Task: estimate the MACE-MPA-0 (machine-learned potential) result for Mg2In2O5 (No. 194).
Answer: lowest zone-center optical phonon frequency (negative if imaginary) 39.93 cm-1